At the r2SCAN meta-GGA level, Zn₂PtPd [I4/mmm] shows a decomposition energy for Zn(s) release of 1.04 eV per Zn atom and a mass of zinc liberated in step 1 relative to initial sample mass of 7.6 %.
According to r2SCAN+rVV10, WZrS₅ [Pmn2₁] has a mass per unit volume of 5.14 g cm⁻³, a decomposition energy (negative if stable) of 58 meV atom⁻¹ and a cohesive energy of 5.41 eV atom⁻¹.
According to r2SCAN+rVV10, KGa2Te6Cl9 [P1] has a magnetic moment of 0.00 μ_B/atom.
At the r2SCAN meta-GGA level, MoBeN₂ [P6₃mc] shows a ΔHf of -0.91 eV atom⁻¹.
According to r2SCAN+rVV10, Sc₂SiSe₅ [Imm2] has a magnetic moment of 0.00 μ_B/atom.
According to r2SCAN+rVV10, NbCrYO₇ [P2₁/c] has a mass per unit volume of 4.42 g cm⁻³, a decomposition energy (negative if stable) of 75 meV atom⁻¹ and a cohesive energy of 6.22 eV atom⁻¹.
At the derived from G0W0@HSE06 level, Cd₈Te₇Se [F4̄3m] shows a G₀W₀ quasiparticle gap opening relative to HSE06 of 0.36 eV.
According to r2SCAN meta-GGA, a SnPb₃AuKRbCs(101̄) slab [Pc] has a surface energy γ of 0.20 J/m2.
At the r2SCAN meta-GGA level, V2NiCuSi2 [Pmn21] shows a compression modulus of 160 GPa.
According to r2SCAN meta-GGA, a Mn₃Zr₂Ge(112̄2) slab [P6₃/mmc] has a surface energy γ of 1.80 J/m2.
According to r2SCAN+rVV10, Bi₄Ag₂PdLa₂ [P4mm] has a magnetic moment of 0.00 μ_B/atom.
According to r2SCAN meta-GGA, AlRuO3 [R32] has a V/N of 9.5 Å³ per atom.
At the r2SCAN+rVV10 level, HgAg₂GeTe₄ [I4̄2m] shows a ΔHf of -0.08 eV atom⁻¹.
At the GGA-PBEsol level, Ti₂BS [P6₃/mmc] shows a ΔHf of -1.17 eV atom⁻¹.
At the r2SCAN+rVV10 level, VCd₄Na₃S₈ [P4̄] shows a compression modulus of 34 GPa.
At the r2SCAN+U+rVV10 level, Ni₁₄O₁₃F₂ [P3̄m1] shows a ΔHf of -1.33 eV atom⁻¹.
At the r2SCANh level, RhAg₂CO₂F₆ [P1̄] shows a magnetic moment of 0.00 μ_B/atom.
At the r2SCAN meta-GGA level, NiMnSc₆ [P4̄] shows a magnetic moment of 0.00 μ_B/atom.
According to r2SCAN+rVV10, PtAgSe₂ [P3̄] has a V/N of 20.1 Å³ per atom.
At the r2SCAN+rVV10 level, WBi₂O₇ [P2] shows a maximum local magnetic moment of 0.60 μB, a saturation magnetization of 0.00 T and an energy by which FM order is favored over the best competing order of -4 meV per magnetic atom.
At the r2SCAN meta-GGA level, Ir₉Rh₃Fe₄ [Pm3̄m] shows a mass per unit volume of 17.14 g cm⁻³, a decomposition energy (negative if stable) of 32 meV atom⁻¹, a cohesive energy of 6.29 eV atom⁻¹ and a total DOS at the Fermi energy of 0.82 per eV per atom.
According to r2SCAN meta-GGA, MoGd₂O₅ [C2/m] has a ΔHf of -3.16 eV atom⁻¹.
At the DD-r2SCANH with spin-orbit coupling level, SnCa₂S₄ [P2/m] shows an Eg^dir − Eg (DD-r2SCANH) of 0.00 eV.
At the r2SCAN meta-GGA level, Cs3PrN2 [C2/m] shows a V/N of 64.5 Å³ per atom.